First-principles data

[r2SCAN+rVV10] HfI4 adsorbed on Si(111), with one H on each top Si atom, coverage 0.87 per nm², intact: deformation energy of the surface = 0.00 eV, deformation energy of the adsorbate = 0.00 eV, interaction energy of the deformed adsorbate and surface = -0.41 eV, nonlocal dispersion term of the adsorption energy = -0.35 eV, zero-point energy change on adsorption = 0.00 eV, highest harmonic wavenumber of the adsorbate = 220 cm-1